Task: estimate the LAK result for a neutral Zr vacancy (V_Zr) (site 1 of 3) in Zr3Hf2CN4 in Cm (30-atom supercell, elemental reference states) (remark: doubtful: it includes the strain energy of another functional's geometry).
Answer: formation energy E_f 4.51 eV

Task: estimate the SCAN result for a neutral Ge vacancy (V_Ge) in GeSi2 in Imm2 (supercell size: 30 atoms, chemical potential limit: Si-rich) (remark: doubtful: it includes the strain energy of another functional's geometry).
Answer: formation energy E_f 4.20 eV

Q: What does DFT-PBE give for a neutral Si vacancy (V_Si) in CdLi2SiGe2 in R3m (24-atom supercell, elemental reference states)?
A: The formation energy E_f is 0.27 eV.

Q: What does DFT-PBE give for a neutral N vacancy (V_N) (site 2 of 2) in orthorhombic MgSiN2 (32-atom supercell, elemental reference states) (remark: doubtful)?
A: The formation energy E_f is 5.22 eV.

Q: What does DFT-PBEsol give for neutral Si on the W site (Si_W) in Mo2WSi6 in C222 (36-atom supercell, elemental reference states)?
A: The formation energy E_f is 4.32 eV.

Q: What does PBE+D3(BJ) give for a neutral Zn vacancy (V_Zn) (site 2 of 3) in ordered Mg0.25Zn0.75O in Pm (32-atom supercell, elemental reference states) (remark: doubtful: it includes the strain energy of another functional's geometry)?
A: The formation energy E_f is 5.84 eV.

Q: What does DFT-r2SCAN give for a neutral O vacancy in cubic ReO3 in Pm-3m (32-atom cell, Re-rich)?
A: The formation energy E_f is 2.12 eV.

Task: estimate the DFT (LDA) result for a neutral Mo vacancy (next to 3 Se and 3 Te) in Mo2Se3Te in P3m1 (24-atom cell, from the pure elements) (remark: doubtful: it includes the strain energy of another functional's geometry).
Answer: formation energy E_f 3.68 eV

Task: estimate the DFT-r2SCAN result for neutral Al on the Ir site (Al_Ir) in B2 AlIr in Pm-3m (supercell size: 64 atoms, chemical potential limit: Al-rich).
Answer: formation energy E_f 0.15 eV

Q: What does PBE+D4 give for a neutral native Ga interstitial (Ga_i) in Al2GaAsSb2 in P1 (24-atom supercell, elemental reference states) (remark: doubtful: it includes the strain energy of another functional's geometry)?
A: The formation energy E_f is 1.22 eV.

Q: What does MACE-MPA-0+D3(BJ) (machine-learned potential) give for a neutral P vacancy (site 1 of 5) in Ga4Al2P5As in Pmm2 (48-atom cell, from the pure elements)?
A: The formation energy E_f is 2.71 eV.

Q: What does DFT-r2SCAN give for neutral O at an interstitial site (O_i) in AuCa2N in P21/m (32-atom supercell, elemental reference states) (remark: doubtful: it includes the strain energy of another functional's geometry)?
A: The formation energy E_f is -2.84 eV.

Task: estimate the DFT-PBEsol result for neutral Al on the As site (Al_As) (site 4 of 4) in AlGa5As6 in R3 (24-atom supercell, elemental reference states) (remark: doubtful).
Answer: formation energy E_f 2.68 eV

Task: estimate the PET-OMat-S (machine-learned potential) result for a neutral Hf-on-Ti antisite in Hf3TiC4 in C2/m (32-atom cell, from the pure elements).
Answer: formation energy E_f -0.44 eV

Task: estimate the DFT (LDA) result for a neutral Ti vacancy (V_Ti) in ordered Zr0.2Ti0.8N in I4/m (30-atom supercell, elemental reference states) (remark: doubtful: it includes the strain energy of another functional's geometry).
Answer: formation energy E_f 3.72 eV

Task: estimate the MACE-MPA-0+D3(BJ) (machine-learned potential) result for a neutral Se vacancy (V_Se) (site 2 of 4) in MoWS2Se2 in P1 (24-atom supercell, elemental reference states).
Answer: formation energy E_f 2.86 eV